| Compound | Symmetry | Case | Functional | Result | expt. |
|---|---|---|---|---|---|
| chalcopyrite copper aluminum ditelluride | - | Ni_Cu | the study of a defect (r²SCAN+rVV10, along one configuration coordinate) | room-temperature width of the acceptor's emission band 0.23 eV; defect's Huang-Rhys factor 9.0 | - |
| NiAgCd2 | #225 | - | r2SCAN | formation energy 0.06 eV per atom | - |
| beta-magnesium chloride | - | - | r²SCAN+rVV10 | shear modulus 14 GPa; Young's modulus 35 GPa | - |
| MgZnP4 | #14 | - | r2SCAN | volume 21.3 Å³ per atom | - |
| HZO (HfZrO4) | #65 | - | r2SCAN | bulk modulus 220 GPa | - |
| β-arsenic telluride | #166 | - | HSE06 | calculated band gap 0.55 eV | As2Te3 (C2/m): band gap = 1.0 eV (298 K) |
| Rh2InAs | #14 | - | r2SCAN | magnetic moment 0.00 μB per atom | - |
| Mg2MoO4 | #227 | - | r²SCAN+U | density 4.46 g/cm³; energy above competing phases 112 meV/atom | - |
| Ti2Si3Se | #63 | - | r²SCAN+rVV10 | mean surface energy of the equilibrium shape 0.87 J/m²; share of the equilibrium shape on its main form of face 63 %; flatness of the equilibrium shape 3.77; elongation of the equilibrium shape 1.06; sphericity of the equilibrium shape 0.69; formation energy of a 5 nm particle -0.629 eV per atom | - |
| CsBa7Ir12O36(O2) | #146 | - | r2SCAN | shear modulus 48 GPa; Young's modulus 125 GPa | - |
| PtGe3O8 | P-421m | (100) surface | r2SCAN | surface energy 1.44 J/m² | - |
| Cs10Si4Te3 | R3m | - | r²SCAN+rVV10 | formation energy -0.72 eV per atom | - |
| Tl4RhRu3O14 | #53 | - | HSE06 | calculated band gap 0.00 eV | - |
| CALGO (CaGdAlO4) | #107 | - | r2SCAN | formation energy -3.47 eV per atom | - |
| HgZn4Te5 | #82 | H_i | the study of a defect in DD-RSH-CAM (with r²SCAN's lattice and size correction) | defect's donor level by DD-RSH-CAM, below the conduction-band bottom 0.79 eV; defect's acceptor level by DD-RSH-CAM, above the valence-band top 1.33 eV; defect's deepest level by DD-RSH-CAM, from the nearer band edge 0.79 eV; formation energy of interstitial H⁺ at the valence-band top, from H2 gas, by DD-RSH-CAM 1.01 eV | - |
| SrSc3O5 (110) surface | #63 | - | r2SCAN | surface energy 1.12 J/m² | - |